- AlCo2Si2 (space group P-3m1), biaxially strained by -1% in the (0001) plane: PBEsol+DMFT highest long-lived on-site d-electron moment in the paramagnetic (PM) phase 0.052 Bohr magnetons, instantaneous d-shell moment (maximum over sites) 1.280 Bohr magnetons, QP mass enhancement 1.177
- Ti3FeAl4 (space group P4/mmm): PBEsol+DMFT highest long-lived on-site d-electron moment in the paramagnetic (PM) phase 0.313 Bohr magnetons, instantaneous d-shell moment (maximum over sites) 1.673 Bohr magnetons, QP mass enhancement 1.366
- Al4Pt2W2Nb (space group C222), under 8 GPa: PBEsol+DMFT highest long-lived on-site d-electron moment in the paramagnetic (PM) phase 0.173 Bohr magnetons, instantaneous d-shell moment (maximum over sites) 1.748 Bohr magnetons, QP mass enhancement 1.032
- Mn3Co2PtNi2 (space group Fmm2), -2.4% biaxial strain in the (001) plane: PBEsol+DMFT highest long-lived on-site d-electron moment in the paramagnetic (PM) phase 3.080 Bohr magnetons, instantaneous d-shell moment (maximum over sites) 3.355 Bohr magnetons
- V2SnPt2S10 (space group Cm): PBEsol+DMFT highest long-lived on-site d-electron moment in the paramagnetic (PM) phase 0.982 Bohr magnetons, instantaneous d-shell moment (maximum over sites) 1.977 Bohr magnetons, QP mass enhancement 1.717
- Ta6FeP2 (space group P-62m): PBEsol+DMFT highest long-lived on-site d-electron moment in the paramagnetic (PM) phase 0.187 Bohr magnetons, instantaneous d-shell moment (maximum over sites) 1.731 Bohr magnetons, QP mass enhancement 1.060
- PdPt3Se8 (space group R-3), +0.8% biaxial strain in the (0001) plane: PBEsol+DMFT highest long-lived on-site d-electron moment in the paramagnetic (PM) phase 0.066 Bohr magnetons, instantaneous d-shell moment (maximum over sites) 0.875 Bohr magnetons, QP mass enhancement 1.016
- InCo2Ta (space group P4/mmm): PBEsol+DMFT highest long-lived on-site d-electron moment in the paramagnetic (PM) phase 0.398 Bohr magnetons, instantaneous d-shell moment (maximum over sites) 1.450 Bohr magnetons, QP mass enhancement 1.629
- HfCrCN (space group Fdd2): PBEsol+DMFT highest long-lived on-site d-electron moment in the paramagnetic (PM) phase 2.559 Bohr magnetons, instantaneous d-shell moment (maximum over sites) 2.923 Bohr magnetons
- Ga2V6C (space group I4/mmm): PBEsol+DMFT highest long-lived on-site d-electron moment in the paramagnetic (PM) phase 0.317 Bohr magnetons, instantaneous d-shell moment (maximum over sites) 1.883 Bohr magnetons, QP mass enhancement 1.373
- IrCo3Fe2Ti6 (space group I4mm): PBEsol+DMFT highest long-lived on-site d-electron moment in the paramagnetic (PM) phase 0.644 Bohr magnetons, instantaneous d-shell moment (maximum over sites) 1.702 Bohr magnetons, QP mass enhancement 1.641
- NiCo3Ru3 (space group I4mm): PBEsol+DMFT highest long-lived on-site d-electron moment in the paramagnetic (PM) phase 0.535 Bohr magnetons, instantaneous d-shell moment (maximum over sites) 1.585 Bohr magnetons, QP mass enhancement 1.701
- A15 V3Ir (space group Pm-3n): PBEsol+DMFT highest long-lived on-site d-electron moment in the paramagnetic (PM) phase 0.145 Bohr magnetons, instantaneous d-shell moment (maximum over sites) 1.853 Bohr magnetons, QP mass enhancement 1.233
- D0a Ni3Mo: PBEsol+DMFT highest long-lived on-site d-electron moment in the paramagnetic (PM) phase 0.146 Bohr magnetons, instantaneous d-shell moment (maximum over sites) 1.794 Bohr magnetons, QP mass enhancement 1.345
- V3Se4 (space group P-1), +1.5% uniaxial deformation along [001], cell otherwise fixed: PBEsol+DMFT highest long-lived on-site d-electron moment in the paramagnetic (PM) phase 2.161 Bohr magnetons, instantaneous d-shell moment (maximum over sites) 2.582 Bohr magnetons
- Al4Ni2PtCo (space group P4mm): PBEsol+DMFT highest long-lived on-site d-electron moment in the paramagnetic (PM) phase 0.294 Bohr magnetons, instantaneous d-shell moment (maximum over sites) 1.322 Bohr magnetons, QP mass enhancement 1.339
- GaCrAg2O4 (space group C2/m): PBEsol+DMFT highest long-lived on-site d-electron moment in the paramagnetic (PM) phase 2.904 Bohr magnetons, instantaneous d-shell moment (maximum over sites) 3.050 Bohr magnetons
- C14H16Cu2N8S4 (space group P-1), under 1 GPa: PBEsol+DMFT highest long-lived on-site d-electron moment in the paramagnetic (PM) phase 0.104 Bohr magnetons, instantaneous d-shell moment (maximum over sites) 0.432 Bohr magnetons
- NbHfSe3Te (space group P3m1): PBEsol+DMFT highest long-lived on-site d-electron moment in the paramagnetic (PM) phase 0.273 Bohr magnetons, instantaneous d-shell moment (maximum over sites) 1.763 Bohr magnetons, QP mass enhancement 1.184
- GaNiNb6 (space group Pm-3): PBEsol+DMFT highest long-lived on-site d-electron moment in the paramagnetic (PM) phase 0.164 Bohr magnetons, instantaneous d-shell moment (maximum over sites) 1.743 Bohr magnetons, QP mass enhancement 1.192
- HgFe5 (space group Cmmm): PBEsol+DMFT highest long-lived on-site d-electron moment in the paramagnetic (PM) phase 2.178 Bohr magnetons, instantaneous d-shell moment (maximum over sites) 2.535 Bohr magnetons
- Li2RuO3 (space group C2/m), C2 order with 50% unlike pairs: PBEsol+DMFT highest long-lived on-site d-electron moment in the paramagnetic (PM) phase 0.801 Bohr magnetons, instantaneous d-shell moment (maximum over sites) 1.723 Bohr magnetons, QP mass enhancement 1.833
- Mn4Ir2Co (space group R-3m): PBEsol+DMFT highest long-lived on-site d-electron moment in the paramagnetic (PM) phase 3.853 Bohr magnetons, instantaneous d-shell moment (maximum over sites) 3.978 Bohr magnetons
- CoFe3VZr (space group R3m): PBEsol+DMFT highest long-lived on-site d-electron moment in the paramagnetic (PM) phase 0.695 Bohr magnetons, instantaneous d-shell moment (maximum over sites) 2.050 Bohr magnetons, QP mass enhancement 1.827